Computed values

non-crystalline InGaZnO4, O atom (bonded to 1 In, 1 Ga and 2 Zn; 2.99 Å from the defect) at interstitial H (charge +1; as a hydroxyl; nearest metals Ga at 2.4 Å, Zn at 2.5 Å, Zn at 2.7 Å, Zn at 2.8 Å and Ga at 3.0 Å) / HSE06 on r2SCAN geometries (remark: such values missed their lab check; a learned potential made the glass) / ¹⁷O quadrupole coupling constant (C_Q): -2.47 MHz